Simulation summary

trigonal RuIr (P-3m1, trigonal) by WC (remark: doubtful: the average over energy may be far from the value at the Fermi level itself, and can even change the other way) => near-Fermi-level density of states (DOS, window half-width ≈ 0.2 eV) 0.885 states/eV per atom
tetragonal Sc3Ag2Hg (P4/mmm, tetragonal) by r²SCAN => volume per atom 20.4 Å3/atom
cubic Y3Si (Pm-3m, cubic) by HSE06 => near-Fermi-level density of states (DOS, window half-width ≈ 0.4 eV) 1.049 states/eV per atom
orthorhombic In4AlP4Sb (Imm2, orthorhombic), (001) in-plane biaxial strain of -3% by r²SCAN => unit cell dimension a 4.076 angstrom, length of lattice vector b 4.076 angstrom, c 30.64 angstrom, theoretical density 4.775 g/cc, mean NN distance 2.518 angstrom, shortest Al–neighbor distance in the first coordination shell 2.401 angstrom
cubic HfFePb2O6 (Fm-3m, cubic) by SevenNet-0 (machine-learned potential) => volume per atom 13.3 Å3/atom
KSbSeTe (R3m) by B3PW91 => computed lowest direct bandgap 2.252 eV
tetragonal Ag2CuGeSe4 (I-4, tetragonal) by SevenNet-l3i5 (machine-learned potential) => K_0 50 GPa
monoclinic PtSeTe (C2/m, monoclinic) by LDA => computed band gap 0.00 eV
trigonal AgLaPt2Al2 (P-3m1, trigonal), cell parameters taken from MgLaPt2Al2 by PBEsol => near-Fermi-level density of states (DOS, window half-width ≈ 0.2 eV) 0.535 states/eV per atom
tetragonal NbPt2Al3 (P4/mmm, tetragonal) by rMS-RPBEl => volume per atom 15.2 Å3/atom
1T-HfTe2 (P-3m1, trigonal), uniaxial [11-20] strain of -0.8% by HSE06+D3(BJ) => computed band gap 0.00 eV
tetragonal Ni12AlP3 (P4/mmm, tetragonal), at 12 GPa by rMS-RPBEl => near-Fermi-level density of states (DOS, window half-width ≈ 0.4 eV) 0.706 states/eV per atom
orthorhombic Fe5Zn (Cmmm, orthorhombic) by MACE-MPA-0 (machine-learned potential) (remark: without LO-TO splitting) => highest phonon wavenumber at q = 0 (without LO–TO splitting) 275 1/cm
orthorhombic Au2Al (Immm, orthorhombic), cell parameters taken from Cd2Al by PBEsol (remark: doubtful) => mean NN distance 2.933 angstrom
trigonal SrSn2Te3 (P-3m1, trigonal) by PET-OMat-S (machine-learned potential) => G_H 21.90 GPa, Young's modulus (Voigt–Reuss–Hill average) 54.73 GPa, second-order elastic constant C11 62.90 GPa, second-order elastic constant C12 17.01 GPa, second-order elastic constant C13 28.01 GPa, second-order elastic constant C33 56.12 GPa
tetragonal Pb4CdS4Te (I4/m, tetragonal) by r²SCAN => computed band gap 0.92 eV
orthorhombic NaAcPb2S4 (Cmme, orthorhombic) by HSE06 => volume per atom 26.8 Å3/atom
tetragonal Nb2MoAl (P42/mmc, tetragonal) by r²SCAN => theoretical density 7.613 g/cc, mean NN distance 2.771 angstrom, unit cell dimension a 6.489 angstrom, c 6.398 angstrom
CaNiSn (P4/nmm), -1% uniaxial strain along [001] by PBEsol => volume per atom 21.7 Å3/atom
monoclinic Co5Cu (P2/m, monoclinic), +3% biaxial strain in (010), no Poisson relaxation by TPSS => computed band gap 0.00 eV
monoclinic Mg4Sn4TeSSe6 (Cm, monoclinic) by HSE06 => computed band gap 1.03 eV
Mn4HgO5 (I4/m) by SevenNet-0 (machine-learned potential) => softest optical mode frequency at q = 0 (negative if unstable) 79.03 1/cm
rhombohedral Mg2Cu3SbO6 (R-3c, rhombohedral), (10-10) in-plane biaxial strain of -0.8% by MACE-MPA-0+D3(BJ) (machine-learned potential) => volume per atom 11.9 Å3/atom
hexagonal PtAg3 (P63/mmc, hexagonal), relaxed from Cmcm by r²SCAN => volume per atom 18.3 Å3/atom